When Sr2IrH5 (I4mm) (+3.6% uniaxial strain along [001]) is calculated with LDA, the calculated minimum direct band gap is 0.728 eV. When triclinic Cu2TlAlSeS3 (P1) is calculated with r²SCAN, the highest Γ-point phonon frequency of the simulation cell is 411.6 cm-1 and the energy relative to the composition-weighted average of Cu2TlAlSe4 and Cu2TlAlS4 in their I-4 forms is 2.689 meV atom⁻¹.